Computed values

| Compound | Symmetry | System | Theory | Remark | Result |
|---|---|---|---|---|---|
| bare Mo(110) | - | S atom (bonded to 4 Mo of the surface) of reacted SOCl2 (split into S (on Mo), O (on Mo) and 2 × Cl (on Mo)), coverage 0.89 per nm² | PBEsol ΔSCF on r²SCAN+rVV10 geometries | not checked against measurements; other products may be lower | ΔEB(S 2p3/2) with Φ of the adsorbate-free surface added, referenced to the S site bonded to O and 2 Cl in gaseous SOCl2 -7.62 eV |
| Σ43 (335)[1-10] symmetric tilt grain boundary in bcc W | - | - | RPBE | the same calculation in r2SCAN missed its lab check | γGB 1.897 J m-2 |
| gas-phase protolysis Pt(MeCp)(CH3)3 + HI → Pt(MeCp)(CH3)2I + CH4 | - | - | ωB97M-V//ωB97X-D3(BJ) | - | Eckart tunneling coefficient of the highest-lying transition state at 100 °C 1.9; Eckart tunneling coefficient of the highest-lying transition state at 200 °C 1.4; Eckart tunneling coefficient of the highest-lying transition state at 300 °C 1.3; Eckart tunneling coefficient of the highest-lying transition state at 400 °C 1.2 |
| the gas-phase dissociative electron attachment e⁻ + Rh(C5Me5)(cod) → Rh(cod)⁻ + C5Me5 | - | cod: 1,5-cyclooctadiene | ωB97M-V//ωB97X-D3(BJ) | not checked against measurements; a ground state's spin is unsure | thermodynamic threshold energy at 0 K 3.93 eV |
| amorphous SiBCN (hydrogen content 8 at.%, cell composition Si28B24N54C8H10) | - | reaction B-N + NH3 → B-NH2 + H-N of one molecule with one B-N bond, selected typical bond: 1.45 Å, target B coordination: 2 N and 1 C, leaving N coordination: 1 B and 2 Si, angles to the bond at that N: 104°, 116° | PBE0-D3(BJ) on r²SCAN+rVV10 geometries | the glass is a bond-switching model; this glass's gap and easiest reactions may be those of defects | computed Γ-point band gap of the cell before the molecule is introduced 4.09 eV; computed zone-centre energy gap of the cell before the neighbouring molecule reacts 3.99 eV |
| Al | Fm-3m | O–vacancy complex | r²SCAN+rVV10 on rescaled r²SCAN geometries | not checked against measurements | log₁₀(N_vac/N_host) for a trapped O fraction of 0.5 at T = 100 °C -2.3; log₁₀(N_vac/N_host) for a trapped O fraction of 0.5 at T = 400 °C -1.6; log₁₀(N_vac/N_host) for a trapped O fraction of 0.5 at T = 800 °C -1.2 |
| low-density non-crystalline InGaZnO4 (mass density 4.75 g/cm³) | - | O atom (bonded to 1 In and 2 Ga; 3.52 Å from the defect) at an O vacancy holding one H (charge +1; as H on metal; the missing O was bonded to 2 In and 1 Ga; nearest metals Ga at 1.9 Å, In at 2.4 Å, In at 2.9 Å, Zn at 3.3 Å and Zn at 4.0 Å) | r²SCAN | such values missed their lab check; a learned potential made the glass | ¹⁷O NMR quadrupolar coupling parameter C_Q 5.14 MHz; ηQ 0.57 |
| Ru | P6_3/mmc | intrinsic I1 fault on the (0001) plane, εzz = −3% (z ∥ plane normal), enthalpy at the corresponding fixed σzz | RPBE on r²SCAN geometries | not checked against measurements | planar fault energy 402 mJ/m² |
| the reaction Si3H8* → SiH3SiH2* + SiH3* on Si-terminated NbSi2(10-12) | - | - | r²SCAN+rVV10//rev-vdW-DF2 | not checked against measurements | ΔEr (each adsorbed species calculated separately) -1.10 eV |
| non-crystalline silicon oxycarbide containing 9 atom % C but no H (simulation cell Si42C10O64) | - | reaction Si-O + HCl → Si-Cl + H-O of one molecule with one Si-O bond, at one 1.68 Å bond picked for a low product, with the attacked Si bonded to 3 O and 1 C, and the leaving O to 2 Si at an angle of 125° to the bond, with the molecule beside it, before it reacts | r²SCAN+rVV10 | the glass is a bond-switching model | separation between the Si under attack and the departing O 1.68 angstrom; interatomic distance from the attacked Si center to the Cl of the reacting molecule 4.94 angstrom; internuclear distance r from the transferred H to the Cl of the attacking molecule 1.29 angstrom; separation between the departing oxygen and the hydrogen being transferred 3.80 angstrom |
| hydroxylated α-Al2O3(0001) (15.3 bridging OH/nm²) | - | band of the twist of SiH2 bonded to Cl and O (mixed with the bend of OH bonded to two Al; one mode per cell) at the reacting site after the step O-H* + SiH2Cl2 → O-SiH2Cl* + HCl, computational cell 1.4 nm² in area | GGA-PBEsol | not checked against measurements; the product may have lower forms | per-cell infrared absorption intensity for light polarized normal to the surface 0.9 km/mol |
| gaseous InH3(NH3)⁻ | - | doublet, in loosely held pieces, anion of: amminetrihydridoindium | ωB97X-D3(BJ) | - | Hirshfeld atomic charge of In -0.25 e; In Hirshfeld spin population 0.83 |
| aqueous-phase complexation of [CoF4(H2O)2]⁻ with F⁻ yielding [CoF5(H2O)]²⁻ and H2O | - | - | PBE0-D3(BJ)/SMD//B3LYP-D4 with no outer waters | the same calculation in ωB97M-V/SMD missed its lab check; the method's mean absolute error on like measurements is 8.8 log units; a species may have a lower form | log10 of the stability constant at 25 °C 8.0 |
| polar o-phase ZrO2:Ge (12.5% of cations) with the Ge atoms clustered on neighbouring sites | - | stress-free Zr28Ge4O64 supercell, lowest-barrier unconstrained polarization reversal pathway found in 32 f.u. | HSE06 on r²SCAN+rVV10 geometries | - | computed electronic band gap (at the transition state) 5.3 eV |
| reaction Ni(acac)* + H* → Ni* + Hacac* on Ni(111) | - | Hacac: acetylacetone (enol), acac: acetylacetonate | rev-vdW-DF2 | this method missed its lab check; the saddle is only one stage's, and another may be higher; DFT didn't follow the whole path | reaction barrier referenced to the separately adsorbed reactants 1.26 eV |
| YNi2P2 | I4/mmm | DFT-r2SCAN optimised crystal structure | HSE06 + Boltzmann transport with a constant mean free path | the same calculation in r2SCAN missed its lab check | ordinary Hall effect (OHE) coefficient in a weak a-axis magnetic field at 295 K (negative for electrons) 2.66 ×10⁻¹⁰ m³/C; initial slope dρ_H/dB of the ordinary Hall resistivity at 295 K for B ∥ c (negative if electron-like) 2.99 ×10⁻¹⁰ m³/C; direction-averaged initial slope dρ_H/dB of the ordinary Hall resistivity at 295 K (negative if electron-like) 2.77 ×10⁻¹⁰ m³/C |
| interstitial F at the coincidence interface of B20 CoSi(001) with O-terminated α-quartz SiO2(0001) | - | 1 solute per 1.54 nm², 8:7 surface unit cell match, twist angle 0°, SiO2 strain 2.9% and 1.8% | GGA-PBEsol | the same calculation in r2SCAN missed its lab check; an idealized interface, with no sites tried inside the SiO2; the partner has distorted; the host has moments that may be an artifact; the interface was relaxed in a higher electronic state; the conductor would break within itself first; the fracture surfaces are metastable; the bare oxygen-rich face may have a lower form | Δ(2γ_int) per solute atom in the Rice-Wang model, solute on the CoSi fracture surface (negative = embrittling) -1.25 eV |
| amorphous HfO2 with 6.7 OH per nm² | - | reaction O-H* + Ru(PhEt)(Et-chd) → O-Ru(Et-chd)(PhEt·H)* (Ru(PhEt)(Et-chd) = (1-ethyl-1,4-cyclohexadiene)(ethylbenzene)ruthenium), 1.19 nm² cell | rev-vdW-DF2//r²SCAN+rVV10 | not checked against measurements; one patch of a glass that a learned potential made | ΔE_rxn (separated reactants → adsorbed products, surface annealed) -0.08 eV |
| gaseous TiI4 | - | 10 Pa mixed with 100 Pa of N2 | unimolecular rate theory on ωB97M(2)//PBE0-D3(BJ) | the same calculation in ωB97M-V missed its lab check on main-group rates | log₁₀ k_uni,tot (s⁻¹), upper bound for one-step decomposition at T = 100 °C -20.0; log₁₀ k_uni,tot (s⁻¹), upper bound for one-step decomposition at T = 200 °C -12.8; log₁₀ k_uni,tot (s⁻¹), upper bound for one-step decomposition at T = 300 °C -8.3; log₁₀ k_uni,tot (s⁻¹), upper bound for one-step decomposition at T = 400 °C -5.2; temperature at which the upper bound on the total single-step unimolecular decomposition rate constant reaches 0.01 s⁻¹ 560 °C |
| ZnO | - | V_Zn–Cu_Zn complex, charge -2, spin 1/2, about Cs symmetry, nucleus: Cu with 4 O at 1.82 to 2.08 Å, part of the defect and with the most spin | DD-PBE0 on HSE06 geometries | not checked against measurements | nuclear quadrupole coupling constant e²qQ/h of ⁶³Cu -91.5 MHz |
| Zr2Al3 | Fdd2 | geometry optimized at the r²SCAN level, axis convention c < a < b | PBEsol + Boltzmann transport with a constant mean free path | the same calculation in r2SCAN missed its lab check; so anisotropic that a polycrystal's value can lie far from the mean | nH(295 K) from the magnitude of the mean Hall coefficient 1.29 ×10²² cm⁻³; ratio of Hall mobility to mean free path (in nm) at 295 K 2.44 cm2/V·s |
| dissociative attachment process e + BCl3(PH3) → Cl + BCl2(PH3)⁻ in the gas phase | - | - | B2GP-PLYP-D3(BJ)//ωB97X-D3(BJ) | not checked against measurements | thermodynamic threshold energy at 0 K 3.57 eV |
| gas-phase reaction Si(OCH3)3(CH2CH2CH3) + C6H5OH → Si(OCH3)2(OC6H5)(CH2CH2CH3) + CH3OH | - | second reactant: a molecular model of a phenolic hydroxyl; surface modeled: an oxidised carbon mask, or a resist | ωB97X-D3(BJ) | - | entropy change from separated reactants to the transition state on the singlet potential energy surface at 298 K and 1 bar -206.3 J/(mol K); ΔE_ZPE (singlet TS minus separated reactants) 0.9 kJ mol⁻¹ |
| the gas-phase dissociative ionization e⁻ + TiCp(NMe2)3 → Ti(NMe2)3⁺ + Cp + 2 e⁻ | - | - | ωB97M-V//ωB97X-D3(BJ) | not checked against measurements | thermodynamic threshold energy at 0 K 9.03 eV |
| Ga monovacancy in a free-standing GaS monolayer | - | - | r²SCAN+rVV10+SOC | such values missed their lab check | (2+/1+) defect level above the top of the valence band -0.88 eV; (2+/1+) defect level below the bottom of the conduction band 3.68 eV; defect level ε(+2/+1) with respect to the vacuum level -7.37 eV; (1-/2-) defect level above the top of the valence band 3.16 eV; (1-/2-) defect level below the bottom of the conduction band -0.36 eV; defect level ε(-1/-2) with respect to the vacuum level -3.33 eV |
| gas-phase reaction AlMe2(StBu) → AlMe2 + StBu | - | - | a collision-limit estimate on ωB97M(2)//PBE0-D3(BJ) | not checked against measurements | log10 of an upper bound on the high-pressure rate constant in s⁻¹ at 200 °C -24.0; log10 of an upper bound on the high-pressure rate constant in s⁻¹ at 300 °C -16.5; log10 of an upper bound on the high-pressure rate constant in s⁻¹ at 400 °C -11.2 |
| interstitial H in amorphous In-Ga oxide (In:Ga = 1:5) | - | 180-atom sample no. 3, Fermi level at the conduction band minimum, against ½H2 | HSE06 (relaxed in HSE06) | a learned potential made the glass; not checked against measurements; includes a lasting rearrangement of the glass | formation energy of a hydroxyl with two nearby trapped electrons at the most stable site in charge state -1 0.34 eV |
| gas-phase reaction Ga(acac) + H2O → Ga(OH) + Hacac | - | acac: acetylacetonato | ωB97M(2)//ωB97M-V | not checked against measurements; the saddle lies below the separated products; the barrier from the reactants' complex may be much higher | HTS − ΣH(separated reactants) at 298 K, one step 19.3 kJ mol⁻¹ |
| the gas-phase dissociative electron attachment e⁻ + CH2BrI → CH2Br + I⁻ | - | - | PBE0-D3(BJ)//ωB97X-D3(BJ) | not checked against measurements | thermodynamic threshold energy at 0 K -0.85 eV |
| polar o-HfO2 with 12.5% of the cations replaced by Er and 3.12% of the O sites left vacant as compensation | - | zero stress, single Hf28Er4O62 SQS, single domain, axis 1 ∥ long axis, axis 3 ∥ P (fluorite reference) | DFT-LDA | not checked against measurements | piezoelectric tensor component d33 -1.8 pm/V; piezoelectric tensor component d31 3.4 pm/V; piezoelectric tensor component d32 -3.2 pm/V; piezoelectric tensor component d15 5.4 pm/V; piezoelectric tensor component d24 10.7 pm/V; film piezoelectric modulus d33,f under substrate clamping, along c -1.78 pm/V |
| bare, unpassivated NiSi(010) (space group No. 62, Pnma setting, b shortest) | - | surface Ni atom (bonded to 4 Si, and to F of the adsorbate; 0.2 Å above the adsorbate-free surface's top heavy atom) beside reacted MoF6 (split into F4Mo (on Ni and Si) and 2 × F (on Si)), θ = 0.89 nm⁻² | r²SCAN on r²SCAN+rVV10 geometries | the thin slab distorts; the surface is metastable, as it has a lower form; other products may be lower | Q_Bader of Ni (ground state) -0.33 e; final-state Bader charge of Ni, including the core-hole charge 0.01 e |
| the gas-phase reaction SbH2(OSiMe3) → SbH + SiMe3(OH) | - | - | ωB97M(2)//PBE0-D3(BJ) | not checked against measurements | reaction enthalpy at 298 K 107.6 kJ mol⁻¹ |